Simulation summary

Hf₄Zr₃Ti [#25] by r2SCAN meta-GGA -> average Bader volume of Hf 21.8 Å^3, average Bader volume of Zr 23.3 Å^3, average Bader volume of Ti 18.3 Å^3
W₂Mo₅Cr [#10] by r2SCAN meta-GGA -> average Bader volume of W 16.9 Å^3, average Bader volume of Mo 15.4 Å^3, average Bader volume of Cr 11.6 Å^3